{"compound": "TbAu6Zn6", "space_group": "Immm", "method": "r2SCAN", "volume [Å³/atom]": 16.7}
{"compound": "ThPt2Al2", "space_group": "P4/nmm", "method": "r2SCAN", "volume [Å³/atom]": 18.9}
{"compound": "NaTbGeO4", "space_group": "Pnma", "method": "r2SCAN", "volume [Å³/atom]": 14.0}
{"compound": "Mn2Fe3Al3", "space_group": "Immm", "method": "r2SCAN", "volume [Å³/atom]": 13.1}